Calculations on Cs2 Hg2 S3 Sb2 Se3 [Cm] with LDA yield a mean distance from Se to its 3 nearest neighbours of 2.735 Å and a mean distance from S to its 3 nearest neighbours of 2.676 Å. With r2SCAN, we obtain for an Al1 N1(110) slab [F-43m] (6.2 Å thick film) a surface energy of 2.52 J/m2. Calculations on ordered Bi2S0.5Se2.5 [C2/m] with r2SCAN+D4 yield a computed band gap of 0.40 eV. Calculations on a TiP-type ZrAs(11-20) slab (3.8 Å thick film) with PBEsol yield a density of states within about 0.2 eV of the Fermi level of 0.542 states/eV per atom. With PBE, we obtain for a neutral Ge vacancy (site 2 of 5) in Ge5Si11 [Pm] (32-atom cell) a mean outward shift of the defect site's first shell of neighbours of -0.113 Å and a largest shift of a host atom of 0.318 Å. With PBE, we obtain for Cd3 Mg3 S1 Se5 [P31m] a hole mass (harmonic mean over directions) of 0.368 m_e and an energy of mixing from MgCdS2 and MgCdSe2 in the P3m1 structure of -0.908 meV/atom. Calculations on a sheet of TiSnS2Se2 [Pm] (1 layer) with PBE+D3(BJ) yield a mean distance to the nearest neighbour of 2.506 Å, a height between the outermost atoms of 3.042 Å, a lattice constant a of 3.535 Å and a lattice constant b of 6.447 Å. Calculations on neutral V_Mg (site 2 of 2) in Cd1 Mg2 O4 Zn1 [P3m1] (32-site supercell) with MS2 yield a net spin moment of the cell of 1.997 μB and a largest spin moment on one atom of 0.459 μB. Calculations on a Be4 Mg2 N1 P3(010) slab [Cm] (7.0 Å thick film) with PBEsol yield an ionization energy of 4.86 eV. With LDA, we obtain for Sb_S (next to 3 Nb) in Mo1 Nb1 S4 [P-6m2] (dopant: Sb, 25%) a density of states within about 0.4 eV of the Fermi level of 0.263 states/eV per atom. Calculations on Al2 Mg1 [P-3m1] with r2SCAN yield a density of states within about 0.4 eV of the Fermi level of 0.404 states/eV per atom. With optB88-vdW, we obtain for a Cu1 Se2(100) slab [Pnnm] (12.4 Å thick film) a density of states within about 0.2 eV of the Fermi level of 0.480 states/eV per atom.